Computed values

| crystal | space group | system | theory | remark | result |
|---|---|---|---|---|---|
| amorphous InGaZnO_x (In/Ga/Zn molar ratio 1/3/6) | - | O atom (neighbours Zn at 1.95 Å (which has 4 O), Zn at 1.96 Å (4 O), Zn at 2.01 Å (4 O), Zn at 2.11 Å (4 O); 2.0 Å from the defect) at an O vacancy (charge +2; the missing O was bonded to 1 Ga and 3 Zn; nearest metals Zn at 2.0 Å, Zn at 2.1 Å, Zn at 2.1 Å, Ga at 2.5 Å and Zn at 3.2 Å), 1 eV broadening, energies calibrated against the measured ZnO peak | r2SCAN with half a core hole | such values missed their lab check; a learned potential made the glass | O K-edge XANES onset energy at σ = 0.25 Mb 531.79 eV; center of gravity of the O K-edge absorption from 528 to 548 eV 538.80 eV; energy of the 1st of 4 peaks in the oxygen K-edge X-ray absorption spectrum 533.6 eV; O K-edge absorption peak energy (2nd of 4 peaks) 536.8 eV; E_peak (O K-edge absorption, peak 3 of 4) 541.7 eV; energy of the 4th of 4 peaks in the oxygen K-edge X-ray absorption spectrum 545.1 eV |
| bare Rh(111) | - | gain peak (mostly the symmetric C-H stretch of CH3 bonded to C) in the infrared difference spectrum (after less before, reacting groups only, field normal to the surface, 20 cm-1 line width) of the step ZnEt2 → ZnEt* + Et*, 1.0 nm² cell | r2SCAN+rVV10 | not checked against measurements; the product may have lower forms | IR intensity gain per cell, expressed as a single line of equal peak height 1.4 km/mol |
| uncharged aqueous species [CoBr2(H2O)4] | - | octahedrally coordinated, quartet spin state | ωB97M-V/SMD//B3LYP-D4 with 12 explicit outer waters | - | intrinsic atomic orbital charge summed over the explicit outer waters 0.17 e |
| amorphous InGaZnO_x (In/Ga/Zn molar ratio 3/1/2) | - | O atom (bonded to 4 In; 2.78 Å from the defect) at an O vacancy holding two H (charge +2; as one H on metal and a hydroxyl; the missing O was bonded to 4 In; nearest metals In at 2.1 Å, In at 2.3 Å, In at 2.3 Å, In at 2.6 Å and Ga at 3.5 Å) | HSE06 on r2SCAN geometries | such values missed their lab check; a learned potential made the glass | electric quadrupole coupling constant C_Q of the O-17 nucleus 1.30 MHz |
| amorphous InGaZnO_x (In/Ga/Zn molar ratio 2/3/1) | - | O atom (bonded to 2 In and 1 Ga; 3.28 Å from the defect) at an O vacancy (charge 0; the missing O was bonded to 2 In and 2 Ga; nearest metals Ga at 1.7 Å, In at 1.9 Å, Ga at 2.6 Å, In at 2.7 Å and Ga at 3.6 Å) | r2SCAN | not checked against measurements; a learned potential made the glass; with the core hole its sign may differ | O 1s binding energy shift in the initial-state approximation, relative to the O mean in the pristine film -0.33 eV; initial-state O 1s core-level binding energy shift relative to the same atom in the defect-free structure 0.17 eV |
| SiO2(101) (α-cristobalite, single SiOH: 4.9 nm⁻²) | - | O atom (in a molecule with no bond to the surface; bonded to C and Si; accepting an H bond from O; one of 2 alike) of intact adsorbed SiMe2(OMe)2, coverage = 0.61/nm2 | r2SCAN ΔSCF on r2SCAN+rVV10 geometries | its lab check passed, but had no case like this | BE(O 1s) relative to E_vac of the surface prior to adsorption (single-line experimental calibration) 538.17 eV; O 1s binding energy shift relative to the substrate peak 0.20 eV; O 1s initial-state shift vs. the substrate line 0.23 eV; final-state (screening) contribution to the O 1s binding energy shift from the substrate line -0.03 eV |
| cleavage of adsorbed RuO(chd) into surface-bound RuO and chd fragments on Ru(0001) | - | chd: 1,3-cyclohexadiene | harmonic transition-state theory on rev-vdW-DF2 | this method missed its lab check on barriers; an adsorbate's ring lies on the surface, and has nearly left its metal; the barrier may be too low, as DFT didn't follow the whole path | log10 of the forward rate coefficient in s⁻¹ at 200 °C 3.5; log10 of the forward rate coefficient in s⁻¹ at 300 °C 5.2; log10 of the forward rate coefficient in s⁻¹ at 400 °C 6.4 |
| slab of Pca2_1 Hf0.5Zr0.5O2(001) in contact on both sides with the Si face of short-circuited CoSi2(001) electrodes | - | 8 cation planes thick, ordered alloy, fluorite-type CoSi2 strained to fit the film, abrupt single-domain model, polarization counted from cubic fluorite, with 1/2 O removed and 1/2 F added for each outermost cation at its top interface | RPBE on r2SCAN+rVV10 geometries | not checked against measurements; the electrode is strained by up to 5.1%; such voltages were far off in lab checks, mostly with the wrong sign | built-in voltage Vbi (top minus bottom electron barrier, D = 0) -0.04 V |
| wurtzite Al0.75Sc0.25N with Zn on 8.33% of the cation sites and Zr on 8.33% of the cation sites | - | stress-free, one quasi-random Al28Sc12Zr4Zn4N48 cell, lowest unconstrained path found for polarization reversal in 48 formula units | HSE06 on r2SCAN+rVV10 geometries | not checked against measurements | ferroelectric switching energy barrier 67.1 meV per formula unit |
| Ga3AlP4 | No. 215 | point defect Na_Al, alloy with ordered site occupancies | HSE06 | - | zero-phonon energy for electron capture at a centre of charge -1 1.46 eV; E_rel (e⁻ capture at q = -1) 0.31 eV; mean phonon energy of the q → q − 1 electron-capture transition with q = -1 27 meV; lower bound on the Huang–Rhys factor S for electron capture in charge state -1 11.5; classical barrier for electron capture by multiphonon emission at a center of charge -1 1.06 eV; peak photon energy emitted if electron capture by the -1 charge state is radiative 1.15 eV |
| monoclinic zirconia | - | nearest-neighbor F_i–Al_Zr pair, charge -1, spin 1/2, about C1 symmetry, nucleus: F with 3 Zr at 2.15 to 2.64 Å and 3 O at 2.40 to 2.44 Å, part of the defect, 2.4 Å from the atom with the most spin | HSE06 | this charge is never the stable one; in a test radical the isotropic part was over 25% off the all-electron value | principal fluorine-19 hyperfine coupling closest to zero -1.14 MHz; ¹⁹F hyperfine A-tensor eigenvalue with the second-largest absolute value -6.43 MHz; ¹⁹F hyperfine A-tensor eigenvalue with the largest absolute value -12.1 MHz; core contribution to the ¹⁹F Fermi-contact hyperfine coupling -0.93 MHz |
| indium gallium oxide (amorphous, 1 In per 1 Ga) | - | O atom (bonded to 1 In and 2 Ga; 3.99 Å from the defect) at interstitial H (charge +1; as a hydroxyl; nearest metals In at 2.4 Å, Ga at 2.4 Å, Ga at 2.5 Å, In at 2.6 Å and In at 3.8 Å) | r2SCAN | not checked against measurements; a learned potential made the glass; without the cell's charged background, about 0.2 eV higher per unit of positive charge; with the core hole its sign may differ | O 1s binding energy shift in the initial-state approximation, relative to the O mean in the pristine film 0.73 eV; initial-state O 1s core-level binding energy shift relative to the same atom in the defect-free structure 0.26 eV |
| H at an interstitial site in amorphous In-Sn oxide (In:Sn = 1:1 at. ratio) | - | q = +1, hydroxyl with O–Sn = 2.06 Å and O–In = 2.22 Å, next O at 1.64 Å from H | r2SCAN | a learned potential made the glass; this method's wavenumbers just missed their lab check | O-H stretching vibration wavenumber without anharmonic correction 3179 cm-1; length of the O–H bond 0.990 Å; net charge on H by Bader partitioning 0.64 e |
| decomposition of MoNBr2* to MoBr2* + N* on the Mo/N-terminated (001) surface of β-Mo2N | - | - | harmonic transition-state theory on optB88-vdW//rev-vdW-DF2 | the same calculation in rev-vdW-DF2 missed its lab check on barriers; a lower path, on which other bonds change too, may exist; a much lower path may exist | log10 of the forward rate coefficient in s⁻¹ at 200 °C 0.1; log10 of the forward rate coefficient in s⁻¹ at 300 °C 2.4; log10 of the forward rate coefficient in s⁻¹ at 400 °C 4.0; 300 °C reverse rate constant per site at unit coverages, log10(k/s⁻¹) 1.1 |
| bare CoSi2(111), ending in a Si-Co-Si trilayer | - | ordered monolayer of the amine C6H7N (R-NH2 → RNH2*, R = phenyl) | r2SCAN+rVV10 on rev-vdW-DF2 geometries | not checked against measurements; a small difference, which magnifies errors; at one density or more, not every molecule is bonded to the surface | ΔE_rxn per additional molecule for a coverage change from 3.28 to 4.10 nm⁻² (exothermic if negative) -0.7 eV |
| fluorite calcium fluoride | - | point defect O_F, total spin moment of 0 μB in the +1 charge state and 1 μB in the 0 charge state | HISS | a lower electronic state was found; one vibration describes it poorly; the carrier changes its orbital on the way; such barriers missed their lab check, and real ones can be far lower | electron capture barrier from Marcus theory (initial charge state +1) 0.41 eV; non-radiative hole-capture barrier by Marcus theory, starting from charge state 0 0.25 eV |